Simulation summary

[r²SCAN-L] ScInGaN3 [P3m1], point defect V_{Sc}^0 (site 1 of 2), 36-atom cell (remark: doubtful: the moment doesn't fit the electron count, so bands are partly filled on this k-mesh): total magnetization of the cell = 2.84 μ_B, highest spin moment of any atom = 0.580 μ_B
[r²SCAN+rVV10] Hf6FeGe2 [P31m], point defect V_{Hf}^0 (14-fold site), 27-atom cell, from the pure elements: defect formation enthalpy ΔHf = 2.81 eV
[r²SCAN] NbNiGe [Pnma], (010) face, 7.5 Å film: density of states N(E) averaged over approximately EF ± 0.2 eV = 0.844 states/eV per atom
[r²SCAN] Cs2SeO4 [Fmmm]: mass density = 5.585 g/cm3, nearest-neighbor distance averaged over all atoms = 2.128 Å, Se–neighbour distance averaged over the 6 closest atoms = 1.902 Å; vs lab value: Cs2SeO4 (Pnma): density = 4.4528 g/cm³ (293 K)